r2SCAN run on La6Mg5Ga in Cmmm finished: ε″ (interband, 3 eV) = 10, ε″ (interband, 5 eV) = 5.0
r2SCAN run on Au6GaGe in P-1 finished: ε″ (interband, 3 eV) = 7.7, ε″ (interband, 5 eV) = 5.5
HSE06 run on Sr2ScIrO6 in C2/m finished: calculated energy band gap = 0.55 eV
r2SCAN run on Sr4Ag2N in I4/mmm finished: stiffness coefficient c11 = 65.9 GPa, stiffness coefficient c12 = 13.2 GPa, stiffness coefficient c13 = 21.4 GPa, stiffness coefficient c33 = 54.2 GPa, stiffness coefficient c44 = 10.5 GPa, stiffness coefficient c66 = 18.5 GPa
r²SCAN+rVV10 run on C11H9CeN2O7 in P-1 finished: stiffness coefficient c11 = 44.7 GPa, stiffness coefficient c12 = 15.0 GPa, stiffness coefficient c13 = 26.2 GPa, stiffness coefficient c22 = 35.6 GPa, stiffness coefficient c23 = 10.6 GPa, stiffness coefficient c33 = 77.2 GPa
r2SCAN run on Zr4NiPd in P4/mcc finished: reflectivity for light of wavelength 450 nm = 53 %, reflectivity for light of wavelength 550 nm = 59 %, reflectivity for light of wavelength 633 nm = 64 %, reflectivity for light of wavelength 650 nm = 64 %
r2SCAN run on AgTaO3 in P4/mbm finished: formation energy per atom = -2.23 eV atom⁻¹
r2SCAN run on PrCoSb2 in P4/nmm finished: atomic volume = 24.1 Å³/atom